{"formula": "tetragonal rutile SnO2", "case": "pair made of indium on the tin site and gallium on the tin site, charge -1, spin 1/2, about Cs symmetry, nucleus: Sn with 6 O at 2.05 to 2.09 Å, 3.61 Å from the atom with the most spin", "xc": "PBEsol on HSE06 geometries", "remark": "the isotropic part lacks core polarization", "isotropic ¹¹⁹Sn hyperfine coupling a [MHz]": 38.9, "axial ¹¹⁹Sn hyperfine coupling b (A∥ = a + 2b) [MHz]": -0.29}